Computed values

## Be2As2O7 (space group Cmmm)
DFT-PBEsol results
density: 4.45 g/cm³
energy above competing phases: 82 meV/atom

## Pd$_{13}$S$_{2}$ (001) surface (space group P$\bar{1}$)
DFT (r2SCAN) results
surface energy: 1.1 J/m2

## Ag2RuCO2F6 (space group P-1)
DFT (r2SCAN) results
density: 4.01 g/cm³
energy above competing phases: 28 meV/atom
cohesive energy: 4.09 eV/atom

## SnCr$_{6}$Ca (space group Pmma)
DFT (r2SCAN) results
density: 5.73 g/cm³
energy above competing phases: 50 meV/atom
cohesive energy: 3.42 eV/atom
states at Fermi level: 0.13 per eV per atom

## ReN (rhenium mononitride) (space group P$\bar{3}$m1)
DFT (r2SCAN) results
bulk modulus: 394 GPa

## SiO$_{2}$ (silicon(IV) oxide) (space group C2/m)
DFT (r2SCAN) results
formation energy: -2.7 eV/atom
lab value: SiO2 (trigonal, P3121): formation enthalpy = -910.86 kJ/mol (298 K)

## Ba3Mn2As2Te2 (space group R-3m)
r2SCAN+rVV10 results
density: 5.27 g/cm³
energy above competing phases: 118 meV/atom
cohesive energy: 4.12 eV/atom

## santarosaite (copper(II) metaborate), double counting: following, bands: r2scan, kelvin: 600
r2SCAN+DMFT at 600 K, paramagnetic results
gap of the paramagnet by DMFT: 3.6 eV
paramagnet's largest lasting local moment along one axis by DMFT: 0.90 μB
largest instantaneous local moment along one axis by DMFT: 0.95 μB
lab value: CuB2O4 (I-42d): optical gap = 3.8 eV (onset of charge-transfer absorption; weaker crystal-field absorption at 1.35-2.5 eV)

## HfB4O8 (space group Pnma)
hybrid DFT (HSE06) results
formation energy: -2.7 eV/atom

## Sn4C (space group Pmma)
DFT (r2SCAN) results
formation energy: 0.4 eV/atom

## Cu$_{2}$Te$_{3}$ (space group P$\bar{3}$m1), spin-restricted
r2SCAN+rVV10 results
formation energy: 0.1 eV/atom

## Sn$_{4}$Pd$_{3}$CoFeTi$_{4}$ (100) surface (space group P4$_{2}$mc)
DFT (r2SCAN) results
surface energy: 1.6 J/m2

## Cd$_{2}$Sb$_{2}$O$_{7}$ (cadmium pyroantimonate) (space group Imma)
DFT (r2SCAN) results
net magnetic moment: 0.0 μB/atom

## Mn$_{2}$CrTi$_{3}$C (space group Fd$\bar{3}$m)
DFT (r2SCAN) results
formation energy: -0.4 eV/atom

## LiFe(SO$_{4}$)F (lithium iron sulfate fluoride) (space group P2$_{1}$/c)
r2SCAN+U results
density: 3.12 g/cm³
energy above competing phases: 49 meV/atom
lab value: LiFe(SO4)F (triclinic, P-1): density = 3.23 g/cm³

## cristobalite-type BAsO4 (space group I-4)
r2SCAN+rVV10 results
net magnetic moment: 0.0 μB/atom

## BaO (space group F-43m)
r2SCAN, quasi-harmonic to first order results
mean linear thermal expansion at 300 K by r2SCAN: 4.2 10⁻⁶/K
mean linear thermal expansion from 300 to 1000 K by r2SCAN: 5.1 10⁻⁶/K
mean Grüneisen parameter at 300 K by r2SCAN: 0.45
thermal pressure coefficient at 300 K by r2SCAN: 0.65 MPa/K
lab value: BaO (NaCl type, Fm-3m): linear thermal expansion coefficient = 12.8 10⁻⁶/K (mean coefficient on heating, labelled alpha-1000); BaO (rock salt, Fm-3m): Grüneisen parameter = 1.555 (280 K)

## CsAu (caesium auride) (space group F$\bar{4}$3m)
DFT (r2SCAN) results
formation energy: -0.2 eV/atom

## Sc$_{2}$O$_{3}$ (scandium(III) oxide) (space group R$\bar{3}$c)
AFQMC on cohesion (with the RPA's size correction) results
cohesive energy by AFQMC: 7.08 eV per atom
share of the cohesive energy that comes from correlation: 30 %
lab value: Sc2O3 (Ia-3): cohesive energy = 7.07 eV per atom (heats of formation)

## HfCuY$_{2}$O$_{6}$ (space group P2$_{1}$/c)
DFT (r2SCAN) results
density: 7.03 g/cm³
energy above competing phases: 28 meV/atom
cohesive energy: 6.78 eV/atom

## MoLu$_{2}$O$_{5}$ (space group P$\bar{1}$)
DFT (r2SCAN) results
formation energy: -3.2 eV/atom

## HfLa$_{2}$O$_{5}$ (space group C2/c)
DFT (r2SCAN) results
density: 7.85 g/cm³
cohesive energy: 7.32 eV/atom

## VRuAlO$_{5}$ (space group P2$_{1}$/c)
r2SCAN+U results
volume: 10 Å³/atom

## As$_{2}$Se$_{3}$ (arsenic(III) selenide) (space group P2$_{1}$/m), (100) face
r2SCAN+D4 results
ionization energy: 5.3 eV

## Ba$_{3}$SiB$_{4}$F$_{22}$ (space group P1)
DFT (r2SCAN) results
net magnetic moment: 0.0 μB/atom

## NiAs-type MnO (space group P63/mmc)
r2SCAN+U results
shear modulus: 51 GPa
Young's modulus: 138 GPa
lab value: MnO (cubic, Fm-3m): Young's modulus = 173 GPa (293 K, polycrystal average from single-crystal data); MnO (rock salt, Fm-3m): shear modulus = 68.9 GPa (303 K, Hill average of single-crystal constants, resonance)

## VCd$_{2}$Cs$_{3}$S$_{6}$ (space group C2/c)
hybrid DFT (HSE06) results
calculated least direct gap: 1.98 eV
calculated band gap with spin-orbit coupling: 1.98 eV

## MnRu2Se5 (space group Pmn21)
r2SCAN+rVV10 results
calculated band gap: 0.5 eV

## SnIrZr$_{2}$ (space group P$\bar{1}$), spin-restricted
DFT (r2SCAN) results
formation energy: -0.8 eV/atom

## Al$_{3}$Pt$_{2}$V (space group R$\bar{3}$m)
DFT (r2SCAN) results
volume: 16 Å³/atom

## Zn$_{3}$(PO$_{4}$)$_{2}$ (trizinc bis(orthophosphate)) (space group Cmce)
DFT (r2SCAN) results
shear modulus: 33 GPa
Young's modulus: 87 GPa

## ScAuO (space group P4/nmm)
r2SCAN+rVV10 results
net magnetic moment: 0.0 μB/atom